| crystal | symmetry | theory | shear modulus [GPa] | Young's modulus [GPa] | lab value |
|---|---|---|---|---|---|
| CuTe4V2 | C2/m | r²SCAN | 23 | 62 | - |
| sillimanite (Al2O5Si) | - | r2SCAN+rVV10 | 94 | 240 | shear modulus = 91.5 GPa (sillimanite, single crystal, 298 K, isotropic average), Young's modulus = 236 GPa (sillimanite, single crystal, isotropic average) |
| double perovskite Ba2O6SbSc | - | r2SCAN+U | 101 | 248 | - |
| NZr4 | P2/m | r²SCAN | 61 | 156 | - |
| Ge3Y4 | I-43d | r²SCAN | 46 | 114 | - |
| Sc5Si6 | Cmmm | r²SCAN | 69 | 171 | - |
| hexagonal lithium zinc antimonide | - | r²SCAN | 32 | 78 | - |
| Ca6SnO8 | Fm-3m | r²SCAN | 71 | 174 | - |
| Be3Te4Zn | P-43m | r²SCAN | 37 | 90 | - |
| La7O2Pb3 | Cmmm | r²SCAN | 29 | 76 | - |
| MgCd7Se8 | F-43m | r2SCAN+rVV10 | 15 | 40 | - |
| Pb4InTe5 | I4/mmm | r2SCAN+rVV10 | 24 | 62 | - |
| MgN2Nb | R-3m | r²SCAN | 156 | 380 | - |
| Co2K6O7 | P21/c | r2SCAN+U | 19 | 49 | - |
| N4YZr5 | C2/m | r²SCAN | 105 | 263 | - |
| Ruddlesden-Popper strontium orthotitanate | I4/mmm | r2SCAN+rVV10 | 84 | 212 | - |
| AlHfMo | Amm2 | r²SCAN | 72 | 187 | - |
| trititanium pentoxide | C2/m | r²SCAN | 82 | 215 | - |
| Al8Mo3 | C2/m | r²SCAN | 116 | 277 | - |
| BaNbS3 | P63/mmc | r²SCAN | 13 | 36 | - |
| Cs4Hg10Pt3 | I4/mmm | r²SCAN | 10 | 28 | - |
| lanthanum indate | P63cm | r²SCAN | 53 | 142 | - |
| Mn2O8V3 | P31c | r2SCAN+U | 48 | 129 | - |
| B4C4Nb7 | Immm | r²SCAN | 199 | 487 | - |